DFT results

According to MACE-MPA-0+D3(BJ) (machine-learned potential), a neutral Se-site vacancy in VAg$_{3}$Se$_{4}$ (P$\bar{4}$3m) (32-atom cell, from the pure elements) has a defect formation energy of 1.25 eV.
At the r²SCAN level, a neutral Cu-site vacancy in Cu$_{2}$AgAu (Pmmm) (32-atom cell, from the pure elements) shows a defect formation energy of 0.41 eV.
According to HSE, a neutral Au antisite on the Ga site in GaAuSc (P$\bar{6}$m2) (36-atom cell, from the pure elements) (remark: doubtful: it includes the strain energy of another functional's geometry) has a defect formation energy of 0.42 eV.
At the GGA-PBEsol level, a neutral Te-site vacancy in Y$_{4}$N$_{2}$STe$_{2}$ (C2/m) (27-atom cell, from the pure elements) shows a defect formation energy of 3.06 eV.
According to r²SCAN, a neutral Zr-site vacancy in Ti$_{4}$ZrN$_{2}$ (R$\bar{3}$m) (28-atom cell, from the pure elements) (remark: doubtful: the cell, or its vacuum, may be too small for this result) has a defect formation energy of 1.12 eV.
At the LDA level, a neutral Sc-site vacancy (12-fold site) in CoSc$_{4}$Sb (C2/c) (24-atom cell, from the pure elements) (remark: doubtful: it includes the strain energy of another functional's geometry) shows a defect formation energy of 2.21 eV.
At the r²SCAN level, a neutral La-site vacancy in TiLaO$_{3}$ (P$\bar{1}$) (30-atom cell, from the pure elements) shows a defect formation energy of 4.53 eV.
At the r²SCAN level, a neutral Cr-site vacancy in CrCaNaH$_{6}$ (F$\bar{4}$3m) (36-atom cell, from the pure elements) shows a defect formation energy of 3.04 eV.